the gas-phase reaction Mg(NHMe)2 → MgH(NHMe) + HN=CH2 was studied in r²SCAN-D4//PBE0-D3(BJ) (remark: not checked against measurements; the saddle lies below the separated products), where its ΔH‡ (298 K), one step equals 116.6 kJ mol⁻¹.

Within ωB97M(2)//PBE0-D3(BJ), the gas-phase reaction SiH3(NMe2) + H2O → SiH3(OH) + HNMe2 (remark: not checked against measurements; the barrier from the reactants' complex may be much higher) is found to have a one-step activation enthalpy at 298 K relative to the separated reactants of 64.5 kJ mol⁻¹.

the gas-phase reaction Ge2H6 → GeH(GeH3) + H2 was studied in ωB97M(2)//PBE0-D3(BJ) (remark: the same calculation in ωB97M-V missed its lab check), where its ΔH‡ (298 K), one step equals 197.6 kJ mol⁻¹.

the gas-phase reaction HfCl3(OiPr) → HfHCl3 + Me2CO was studied in r²SCAN-D4//ωB97M-V (remark: not checked against measurements; the saddle lies below the separated products), where its ΔH‡ (298 K), one step equals 183.8 kJ mol⁻¹.

the gas-phase reaction Al(dmap)I2 → Al(CH3N(CH2)CH2CH(CH3)O)I + HI (dmap: 1-dimethylamino-2-propoxide) was studied in optB88-vdW//PBE0-D3(BJ) (remark: the same calculation in ωB97M-V missed its lab check on main-group barriers; the saddle lies below the separated products; a bond opens before this saddle, over an unknown barrier), where its enthalpy of activation at 298 K for a single step equals 245.6 kJ mol⁻¹.

the addition channel of the gas-phase RuO4 + H2O reaction leading to RuO3(OH)2 was studied in CCSD(T)//ωB97X-D3(BJ) (remark: not checked against measurements; its basis overbinds saddles with such heavy atoms, so the barrier is probably too low), where its activation enthalpy at 298 K relative to the separated reactants on the singlet surface equals 125.3 kJ mol⁻¹.

the gas-phase reaction MoO2Br2 + HOSiH2OSiH2OH → MoO(OSiH2OSiH2OH)(OH)Br2 (second reactant: a molecular model of a pair of neighbouring silanols; surface modeled: silica) was studied in PBE0-D3(BJ)//ωB97X-D3(BJ) (remark: not checked against measurements; a proton relay through the neighboring OH wasn't searched, and can be far lower; another of the model's groups binds in the highest saddle, which may lie too low), where its activation enthalpy at 298 K relative to the separated reactants on the singlet surface equals 29.7 kJ mol⁻¹.

Within CCSD(T)//PBE0-D3(BJ), the gas-phase reaction PH2(NEtMe) → PH + HNEtMe (remark: not checked against measurements; the products need a change of spin) is found to have a ΔH‡ (298 K), one step of 212.1 kJ mol⁻¹.

the gas-phase reaction Mo(CO)5 + SiF(OH)(OSiH3)2 → MoH(OSiF(OSiH3)2)(CO)5 (second reactant: a molecular model of a silanol beside a fluoride; surface modeled: silica) was studied in r²SCAN-D4//ωB97X-D3(BJ) (remark: not checked against measurements), where its activation enthalpy at 298 K relative to the separated reactants on the singlet surface equals 61.8 kJ mol⁻¹.

Within ωB97M-V//ωB97X-D3(BJ), the gas-phase reaction CH3C(O)OH + Si(OCH3)(OSiH3)3 → CH3OH + Si(OSiH3)3(OC(O)(CH3)) (second reactant: a molecular model of a methoxy group; surface modeled: silica) (remark: not checked against measurements) is found to have an activation enthalpy at 298 K relative to the separated reactants on the singlet surface of 17.6 kJ mol⁻¹.

the gas-phase reaction PtMe2(cod) + H2O → PtMe(OH)(cod) + CH4 (cod: 1,5-cyclooctadiene) was studied in ωB97M-V//PBE0-D3(BJ) (remark: not checked against measurements; the barrier from the reactants' complex may be much higher), where its one-step activation enthalpy at 298 K relative to the separated reactants equals 131.0 kJ mol⁻¹, its single-step Gibbs energy of the transition state relative to separated reactants at 298 K and 1 bar equals 177 kJ mol⁻¹, its single-step Gibbs energy of the transition state relative to separated reactants at 500 K and 1 bar equals 209 kJ mol⁻¹ and its single-step Gibbs energy of the transition state relative to separated reactants at 700 K and 1 bar equals 241 kJ mol⁻¹.

Within ωB97M(2)//PBE0-D3(BJ), the gas-phase reaction Te(OiPr)2 + NH3 → Te(NH2)(OiPr) + iPrOH (remark: not checked against measurements; the barrier from the reactants' complex may be much higher) is found to have a one-step activation enthalpy at 298 K relative to the separated reactants of 84.5 kJ mol⁻¹.

the gas-phase reaction MoCpEt(CO)3 → MoCpH(CO)3 + C2H4 was studied in r²SCAN-D4//PBE0-D3(BJ) (remark: not checked against measurements), where its ΔH‡ (298 K), one step equals 188.8 kJ mol⁻¹.

Within ωB97M-V//ωB97X-D3(BJ), the gas-phase silylation Cu(dmap)2 + SiH4 → Cu(SiH3)(dmap) + Hdmap (Hdmap: 1-dimethylamino-2-propanol, dmap: 1-dimethylamino-2-propoxide) (remark: not checked against measurements; the saddle lies below the separated products) is found to have an activation enthalpy at 298 K relative to the separated reactants on the doublet surface of 92.3 kJ mol⁻¹.

the gas-phase reaction SbH3 + HF → SbH2F + H2 was studied in PBE0-D3(BJ) (remark: not checked against measurements; the barrier from the reactants' complex may be much higher), where its one-step activation enthalpy at 298 K relative to the separated reactants equals 137.9 kJ mol⁻¹ and its ΔS^‡ of the elementary step at 298 K and 1 bar, vs. separated reactants equals -116 J/(mol K).

Within r²SCAN-D4//PBE0-D3(BJ), the gas-phase reaction WOCl4 + H2O → WOCl3(OH) + HCl (remark: not checked against measurements; the barrier from the reactants' complex may be much higher) is found to have a one-step activation enthalpy at 298 K relative to the separated reactants of 7.5 kJ mol⁻¹.

Within CCSD(T)//PBE0-D3(BJ), the gas-phase reaction Si(NMe2)3(OMe) → SiH(NMe2)3 + HCHO (remark: not checked against measurements) is found to have a ΔH‡ (298 K), one step of 316.9 kJ mol⁻¹.

Within PBE0-D3(BJ), the gas-phase reaction BCl2(OEt) → BCl2(OH) + C2H4 (remark: not checked against measurements) is found to have a ΔH‡ (298 K), one step of 246.3 kJ mol⁻¹ and an entropy change from reactants to transition state at 298 K and 1 bar, one step of 9 J/(mol K).

Within r²SCAN-D4//PBE0-D3(BJ), the gas-phase reaction SiF(CH3)3 → SiF(CH2)(CH3) + CH4 (remark: the same calculation in ωB97M-V missed its lab check on main-group barriers) is found to have an enthalpy of activation at 298 K for a single step of 350.6 kJ mol⁻¹.

Within r²SCAN-D4//PBE0-D3(BJ), the gas-phase reaction Y(iPr)3 → YH(iPr)2 + propene (remark: not checked against measurements; the saddle lies below the separated products) is found to have a ΔH‡ (298 K), one step of 49.8 kJ mol⁻¹.

the gas-phase reaction Ta(nPr)Cl4 → TaHCl4 + propene was studied in PBE0-D3(BJ) (remark: not checked against measurements; the saddle lies below the separated products), where its ΔH‡ (298 K), one step equals 93.6 kJ mol⁻¹ and its entropy change from reactants to transition state at 298 K and 1 bar, one step equals -8 J/(mol K).

Within PBE0-D3(BJ)//ωB97X-D3(BJ), the protolysis reaction WF6(g) + HN(CH3)2(g) → W(N(CH3)2)F5(g) + HF(g) (remark: the same calculation in ωB97M-V missed its lab check on activation energies) is found to have an activation enthalpy at 298 K relative to the separated reactants on the singlet surface of 80.1 kJ mol⁻¹.

the gas-phase protolysis Pt(MeCp)(CH3)3 + H2O2 → Pt(MeCp)(CH3)2(OOH) + CH4 was studied in PBE0-D3(BJ)//ωB97X-D3(BJ) (remark: the same calculation in ωB97M-V missed its lab check on activation energies), where its activation enthalpy at 298 K relative to the separated reactants on the singlet surface equals 147.3 kJ mol⁻¹.

Within ωB97M(2)//PBE0-D3(BJ), the gas-phase reaction LiEt → LiH + C2H4 (remark: not checked against measurements; the saddle lies below the separated products) is found to have a ΔH‡ (298 K), one step of 78.9 kJ mol⁻¹.

Within r²SCAN-D4//PBE0-D3(BJ), the gas-phase reaction Al(CH2CHCH2)(CH3)2 → Al(CH2CHCH)(CH3) + CH4 (remark: the same calculation in ωB97M-V missed its lab check on main-group barriers) is found to have an enthalpy of activation at 298 K for a single step of 193.7 kJ mol⁻¹.

the gas-phase formation of WOClF3 and HF from WOF4 and HCl by protonolysis was studied in CCSD(T)//ωB97X-D3(BJ) (remark: the same calculation in ωB97M-V missed its lab check on activation energies; its basis overbinds saddles with such heavy atoms, so the barrier is probably too low), where its activation enthalpy at 298 K relative to the separated reactants on the singlet surface equals 45.3 kJ mol⁻¹.

Within PBE0-D3(BJ), the gas-phase reaction AlH(CH3)F → Al(CH3) + HF (remark: the same calculation in ωB97M-V missed its lab check on main-group barriers) is found to have an enthalpy of activation at 298 K for a single step of 312.7 kJ mol⁻¹ and an Eyring activation entropy at 298 K and 1 bar (single step) of 1 J/(mol K).

Within PBE0-D3(BJ)//ωB97X-D3(BJ), the gas-phase abstraction IrH(CO)4 + OH → Ir(CO)4 + H2O (remark: the same calculation in ωB97M-V missed its lab check on activation energies; strong spin-orbit coupling is left out) is found to have an activation enthalpy at 298 K relative to the separated reactants on the doublet surface of -10.4 kJ mol⁻¹.

the gas-phase reaction Al(CH3)I2 → AlI + CH3I was studied in CCSD(T)//PBE0-D3(BJ) (remark: the same calculation in ωB97M-V missed its lab check on main-group barriers), where its enthalpy of activation at 298 K for a single step equals 384.1 kJ mol⁻¹.

Within r²SCAN-D4//PBE0-D3(BJ), the gas-phase reaction Nb(NtBu)(OiPr)3 → Nb(NtBu)(OH)(OiPr)2 + propene (remark: not checked against measurements) is found to have a ΔH‡ (298 K), one step of 239.9 kJ mol⁻¹.

Within ωB97M-V//PBE0-D3(BJ), the gas-phase reaction As(NMe2)3 → AsH(NMe2)2 + MeN=CH2 (remark: not checked against measurements) is found to have a ΔH‡ (298 K), one step of 323.9 kJ mol⁻¹, a ΔG^‡ for one step at 298 K, 1 bar of 324 kJ mol⁻¹, a ΔG^‡ for one step at 500 K, 1 bar of 323 kJ mol⁻¹ and a ΔG^‡ for one step at 700 K, 1 bar of 322 kJ mol⁻¹.

the gas-phase insertion Pt(CH3)2(cod) + SiF2 → Pt(SiF2CH3)(CH3)(cod) (cod: 1,5-cyclooctadiene) was studied in ωB97M-V//ωB97X-D3(BJ) (remark: this method missed its lab check on activation energies), where its activation enthalpy at 298 K relative to the separated reactants on the singlet surface equals -25.0 kJ mol⁻¹.